Within r2SCAN meta-GGA, NTi3Zn2(310) surface [No. 213] is found to have a work function of 3.97 eV. Within r2SCAN meta-GGA, ThCr2Si2-type Co2LaSi2(103) surface [No. 139] is found to have a work function of 3.64 eV. Within r2SCAN meta-GGA, Au3Ga2Y(20-1) surface [No. 12] is found to have a work function of 4.42 eV. Within r2SCAN meta-GGA, the (3-2-11) surface of Y2Pd12Ge7 [P-3] is found to have a work function of 4.47 eV. Within DFT (PBEsol), AuGa(011) surface [No. 62] is found to have a work function of 4.38 eV. The (101) surface of Fe4Pt [I4/m] was studied in r2SCAN meta-GGA, where its work function equals 4.03 eV. The (40-1) surface of FeCo6 [C2/m] was studied in r2SCAN meta-GGA, where its work function equals 4.85 eV. Within r2SCAN+rVV10, La3SiTe2(103) surface [No. 70] is found to have a work function of 3.08 eV. Within r2SCAN meta-GGA, Heusler GeLiNi2(110) surface [No. 225] (NM calculation) is found to have a work function of 4.05 eV. GeRhTa(101) surface [No. 62] was studied in r2SCAN meta-GGA, where its work function equals 4.36 eV. Within r2SCAN meta-GGA, Ni15Sn4Zr(115) surface [No. 123] (NM calculation) is found to have a work function of 4.68 eV. discandium carbide(0001) surface [No. 164] was studied in r2SCAN meta-GGA, where its work function equals 3.77 eV.